With rMS-RPBEl, we obtain for ZnPt₂Mo (P4/mmm, No. 123) (in the MoRh₂Zn lattice) a DOS within ~0.2 eV of EF of 0.613 states/eV per atom and an average Fermi velocity of 4.194 10⁵ m/s.
Calculations on Ba2TiTaO6 (P4/mmm) (on the lattice of Ba2AlTaO6) with r²SCAN yield a DOS within ~0.2 eV of EF of 0.212 states/eV per atom.
With LDA, we obtain for MoGe (Pm3̄m, No. 221) (in the MoSi lattice) a DOS within ~0.2 eV of EF of 1.137 states/eV per atom.
Calculations on Sc₂N (I4₁/amd, No. 141) with r²SCAN yield a DOS within ~0.2 eV of EF of 0.936 states/eV per atom.
With AM05, we obtain for Cu₄NiZr (F4̄3m, No. 216) a DOS within ~0.2 eV of EF of 0.418 states/eV per atom.
With GGA-PBEsol, we obtain for MnVTa (Imma, No. 74) a DOS within ~0.2 eV of EF of 1.058 states/eV per atom, a VRH shear modulus G of 89.33 GPa, an aggregate Young's modulus Y (VRH) of 239.2 GPa, a νH of 0.339, a vL (polycrystal) of 5.610 km/s and a transverse sound velocity vt of the polycrystalline aggregate of 2.770 km/s.
With r²SCAN, we obtain for TaCo2Ga (Fm-3m) (-2.4% biaxial strain in the (001) plane) a DOS within ~0.2 eV of EF of 0.195 states/eV per atom, an average Fermi velocity of 4.875 10⁵ m/s, a spin polarisation near the Fermi level of 99.70 %, a maximum spin magnetic moment on a single atom of 1.137 μB, a total energy per atom referenced to zero strain of 13.79 meV atom⁻¹ and a mean biaxial stress (tension positive) of -6.955 GPa.
Calculations on HgHfPd (P4/nmm) with optB88-vdW yield a DOS within ~0.2 eV of EF of 0.487 states/eV per atom.
Calculations on TaRuCoMg (F-43m) (on the lattice of TaRuCoZn) with r²SCAN yield a DOS within ~0.2 eV of EF of 0.126 states/eV per atom, a maximum spin magnetic moment on a single atom of 0.061 μB and a direction-averaged Drude plasma frequency of 1.677 eV.
With EV93, we obtain for In₅N₂PAs₂ (R3m, No. 160) a DOS within ~0.2 eV of EF of 0.079 states/eV per atom.
With HSE06+D3(BJ), we obtain for SnTiS₂Te₂ (P3m1, No. 156) a DOS within ~0.2 eV of EF of 0.167 states/eV per atom.
Calculations on YSi₂Ge₂ (P3̄m1, No. 164) with LDA yield a DOS within ~0.2 eV of EF of 0.546 states/eV per atom.